DFT results

PBE+U run on BiCu2O8V3 in P-1, no. 2 finished: V/N = 12.1 Å^3/atom
PBE run on O6ScTi2Y in P2_1/c, no. 14 (remark: doubtful: it includes the strain energy of another functional's geometry) finished: formation energy per atom = -3.03 eV atom⁻¹
LDA run on CuIrMo2 in Pmm2, no. 25, at a pressure of 8 GPa finished: density of states at the Fermi level = 0.648 states/eV per atom, mean Fermi speed = 4.195 10⁵ m/s
PBE run on HfSi4Ti3 in Pm, no. 6, uniaxial [010] strain of +3%, laterally clamped finished: mean NN distance = 2.544 angstrom, smallest first-neighbour distance of silicon = 2.451 angstrom, longest center-to-vertex distance in the Si coordination polyhedron = 2.855 angstrom